SevenNet-0 (machine-learned potential) gives Zn2SnPbAs4 (space group Ama2) a volume of 27.3 Å³ per atom.

r²SCAN predicts that Mg2Pb5S5Se2 (space group Cm) (in the Mg2Cd5S5Se2 lattice) has a median energy of the optical transitions of 3.732 eV.